DFT results

Task: estimate the r2SCAN ΔSCF on r2SCAN+rVV10 geometries result for a surface Hf atom (bonded to 6 O and H, and to Si of the adsorbate; 0.8 Å below the adsorbate-free surface's top heavy atom) beside reacted Si2H6 (split into SiH3 (on O) and SiH3 (on Hf)) on clean (-111)-oriented monoclinic HfO2 surface (0.76 nm⁻² coverage) (remark: its lab check passed, but had no case like this; its calibration, in a metal, may not carry over; other products may be lower; less sure for a transition metal in a compound).
Answer: core-level Hf 4f7/2 binding energy (from the vacuum level of the adsorbate-free surface, calibrated to one measured line) 21.40 eV